DFT results

Zn3Sr2As2O2 (I4/mmm, tetragonal); r2SCAN; elongation of the Wulff polyhedron 1; flatness of the minimum-surface-energy crystal shape 1.22; proportion of the equilibrium particle surface occupied by the dominant facet type 38 %; area-averaged γ of the equilibrium crystal shape (ECS) 0.749 J/m2; E_f of a 5 nm nanoparticle -1.385 eV atom⁻¹; ECS sphericity 0.92
WNb3S8 (R3m, rhombohedral); r²SCAN+rVV10; calculated band gap 0.00 eV
Ti2ErNaO6(010) surface (Pmn21, orthorhombic); r2SCAN (remark: 4f levels left out); VBM depth below vacuum 6.94 eV
InCd2AgSe4(101) surface (I-42m, tetragonal); r2SCAN; γ_surf 0.39 J/m2
ZnTi2N (Cmcm, orthorhombic), Br_{i} defect; r2SCAN; ΔM_tot of the cell on adding one Br atom 0.00 μB
CaLa8Sc7O24 (P-1); HSE06; ΔHf -3.53 eV atom⁻¹
In2CdGeN4(110) surface (I-42m, tetragonal); r²SCAN+rVV10 (remark: edges about 0.5 eV higher on a face of like energy); electron affinity χ from a semilocal functional 5.26 eV; ionization energy (IE) calculated with a semilocal XC functional 5.70 eV
BeGeAs2 (I-42d, tetragonal); r²SCAN+rVV10; ΔHf -0.24 eV atom⁻¹
Sn3Sc5 (P63/mcm, hexagonal); r2SCAN; surface energy γ of the lowest-energy face in its most stable termination 1.05 J/m2
B2 AlSc; r2SCAN; ΔHf -0.47 eV atom⁻¹
t-HfO2; G₀W₀@r²SCAN (with r²SCAN's spin-orbit coupling added); calculated minimum direct band gap (G0W0+SOC) 6.86 eV; calculated energy of the minimum direct gap above Eg in G₀W₀ with SO coupling 0.08 eV
CoBa2O4(001) surface (P21/c, monoclinic); the study of adsorption in HSE06+D4 (starting from r²SCAN's structures); energy of adsorption of NH3 from the D4-corrected HSE06 hybrid functional -0.78 eV
In2AlP3 (Cc); r²SCAN+rVV10; ΔHf -0.48 eV atom⁻¹
TiGa4O8 (C2/m, monoclinic); r2SCAN; ΔHf -2.36 eV atom⁻¹
VHfF6 (Fm-3m, cubic); r2SCAN; largest atom-resolved magnetic moment 2.25 μB; saturation magnetisation μ_0M_s 0.00 T; energy advantage of parallel spin alignment over the best alternative arrangement -4 meV per magnetic atom
ε-SnCu3(010) surface (Cmcm, orthorhombic); RPBE; O adsorption energy (RPBE) 1.18 eV; ΔE_ads(CO) at the RPBE level -0.39 eV; energy of adsorption of O minus that of CO using the Hammer–Hansen–Nørskov revised PBE (RPBE) functional 1.57 eV